[BEEF-vdW] (110)-oriented FeNi3P2 surface (space group C2/c, monoclinic), 13.5 Å thick: vacuum work function = 5.0 eV
[rVV10] ThNAt (space group P4/nmm, tetragonal): computed min. direct gap = 2.444 eV
[PBEsol] IrInO4 (space group P21/c), neutral Li interstitial, 24-atom cell: electronic density of states near the Fermi level (within about 0.4 eV) = 0.470 states/eV per atom
[MACE-MPA-0 (machine-learned potential)] Mg4Pt3 (space group R-3m, rhombohedral), Ni-on-Pt substitution (Ni_{Pt}) (14-fold site), site fraction 1/12: substitution energy E_sub = 1.3 eV
[HSE06@PBE] (100)-oriented rutile GeO2 surface (space group P4_2/mnm, tetragonal), 11.1 Å thick: VBM depth below vacuum = 9.7 eV
[HSE06] Sr2PtNi3Sb4 (space group P-4m2, tetragonal), neutral vacancy on the Sb sublattice (V_{Sb}) (site 1 of 3), supercell size: 30 atoms, reference: pure elements (remark: doubtful: it includes the strain energy of another functional's geometry): formation enthalpy = 1.4 eV
[r2SCAN+D3(BJ)-ATM] Cd5Hg2Te7 (space group Cm, monoclinic), neutral Hg on the Te site (Hg_{Te}) (site 6 of 7), cell size N_atoms = 42 (remark: doubtful): total spin magnetic moment of the cell = 0.204 Bohr magnetons, largest local magnetic moment (spin contribution) = 0.029 Bohr magnetons
[LDA] Y4As3Te (space group P63/mmc), neutral As vacancy (site 1 of 2), 48-atom cell: electronic density of states near the Fermi level (within about 0.4 eV) = 0.321 states/eV per atom